With r²SCAN ΔSCF on HSE06 geometries, we obtain for an added Y atom (bonded to 6 O at 2.06 to 2.87 Å; 0.9 Å into the monoclinic HfO2 from the interface) at Y on Hf's site (charge -1; 0.9 Å into the monoclinic HfO2 from the interface) in a stack of monoclinic HfO2(001) on amorphous SiO2 (remark: atoms' shifts narrowly missed their lab check; one small model of the interface) a difference of the Y 3d binding energy from that of gaseous YF3 (the solid's counted from the valence band maximum of monoclinic HfO2, and the gas's from the vacuum level) of -11.13 eV.